Ag2Sn in P-62m, Cd incorporated on the Ag sublattice (13-fold site), site fraction 1/18 by DFT-PBEsol → electronic DOS in a window of about ±0.4 eV centered on the Fermi energy 0.315 states/eV per atom
L12 MnNi3 in Pm-3m, Mo incorporated on the Mn sublattice, site fraction 1/8 by DFT-PBEsol → electronic DOS in a window of about ±0.4 eV centered on the Fermi energy 1.049 states/eV per atom, near-E_F spin polarization 18.29 %, total spin moment per cell 31.34 μ_B, largest local magnetic moment (spin contribution) 3.174 μ_B
BaPd2GeAs in I4/mmm, neutral Pd-site vacancy (5-fold site), 30-atom supercell by HISS → electronic DOS in a window of about ±0.4 eV centered on the Fermi energy 0.295 states/eV per atom
Hf3Zr2N4 in C2/m, C incorporated on the N sublattice (next to 5 Hf and 1 Zr), 8.33% C doping by DFT-HSE06 → electronic DOS in a window of about ±0.4 eV centered on the Fermi energy 0.320 states/eV per atom
HfGa2-type TiAl2, Sb incorporated on the Ti sublattice, site fraction 1/8 by DFT-PBEsol → electronic DOS in a window of about ±0.4 eV centered on the Fermi energy 0.529 states/eV per atom
Ga3Al4P6Sb in R3m, neutral P-site vacancy (site 2 of 6), 42-atom supercell by DFT-PBEsol → electronic DOS in a window of about ±0.4 eV centered on the Fermi energy 0.087 states/eV per atom
Mg4ScSe5 in I4/mmm, Cd incorporated on the Mg sublattice (site 2 of 2), site fraction 1/20 by TM → electronic DOS in a window of about ±0.4 eV centered on the Fermi energy 0.238 states/eV per atom
Pt3B in P2221, Ga incorporated on the B sublattice, site fraction 1/8 by DFT-PBEsol → electronic DOS in a window of about ±0.4 eV centered on the Fermi energy 0.499 states/eV per atom
Ba2ScHfO6 in Fm-3m, neutral O self-interstitial, 30-atom supercell by DFT-r2SCAN → electronic DOS in a window of about ±0.4 eV centered on the Fermi energy 0.640 states/eV per atom
Nb2Ru in I4/mmm, neutral Nb-site vacancy, 27-atom supercell by DFT-HSE06 (remark: doubtful) → electronic DOS in a window of about ±0.4 eV centered on the Fermi energy 0.467 states/eV per atom
Ti5Al2CN2 in R-3m, Zr substituting for Ti (next to 6 N), 1 in 20 by r2SCAN+rVV10+SOC → electronic DOS in a window of about ±0.4 eV centered on the Fermi energy 0.427 states/eV per atom
α-Cu3V2O8 in P-1, W incorporated on the vanadium sublattice, site fraction 1/4 by DFT-PBEsol (remark: doubtful: the moment doesn't fit the electron count, so bands are partly filled on this k-mesh) → electronic DOS in a window of about ±0.4 eV centered on the Fermi energy 0.338 states/eV per atom, near-E_F spin polarization -36.77 %, total spin moment per cell 4.333 μ_B, largest local magnetic moment (spin contribution) 0.515 μ_B
PdAl3 in Pnma, neutral Al-site vacancy (site 2 of 2), 32-atom supercell by optB88-vdW → electronic DOS in a window of about ±0.4 eV centered on the Fermi energy 0.309 states/eV per atom
NiCuAl2 in Fm-3m, Zn incorporated on the Cu sublattice, site fraction 1/8 by SG4 → electronic DOS in a window of about ±0.4 eV centered on the Fermi energy 0.231 states/eV per atom
Ti2CrRh in P4/mmm, neutral Ti on the Rh site, 32-atom supercell by DFT-r2SCAN → electronic DOS in a window of about ±0.4 eV centered on the Fermi energy 0.867 states/eV per atom
La6Ge2Te3S in P-1 by mBEEF → electronic DOS in a window of about ±0.4 eV centered on the Fermi energy 0.406 states/eV per atom